crystal; space group; case; functional; result
orthorhombic Ga₃PAsSb; Cmc2₁, no. 36; -; GGA-PBEsol; ΔHf -0.24 eV/atom
cubic Mo₂VNb; Fm3̄m, no. 225; -; HISS+SOC; "electronic density of states near the Fermi level (within about 0.2 eV) 0.498 states/eV per atom; average electron speed at the Fermi level 8.103 10⁵ m/s"
hexagonal Ga₃RhCa₃Ge₂; P6̄2m, no. 189; neutral vacancy on the germanium sublattice, 27-atom cell; HSE06; electronic density of states near the Fermi level (within about 0.4 eV) 0.393 states/eV per atom
monoclinic BiCdS₂Cl (010) surface; C2/m, no. 12; 7.9 Å film; r²SCAN+D3(BJ); surface energy per unit area 0.48 J m-2
monoclinic chromium diphosphide (CrP₂); C2/m, no. 12; (100)-oriented surface, 14.1 Å film; r²SCAN; "mean nearest-neighbor separation 2.302 angstrom; separation of the film's two opposite outermost atomic planes 12.46 angstrom; minimum atomic pair distance r_min 2.191 angstrom"
tetragonal GaNi₄Sc₂Ge₃; P4̄m2, no. 115; -; HSE06; electronic density of states near the Fermi level (within about 0.4 eV) 0.451 states/eV per atom
hexagonal nickelous chloride (NiCl₂); P6₃mc, no. 186; free-standing 2D crystal, 1 layer; r²SCAN+rVV10+SOC; net magnetic moment μ 0.67 μB per atom
orthorhombic Al₃NiFe₄; Cmmm, no. 65; -; GGA-PBEsol; "crystallographic density Dx 6.774 g/cm3; mean nearest-neighbor separation 2.415 angstrom; a 5.600 angstrom; b-axis lattice constant 7.981 angstrom; c-axis lattice parameter 3.982 angstrom; mean bond length at the Fe site for 8-fold coordination 2.436 angstrom"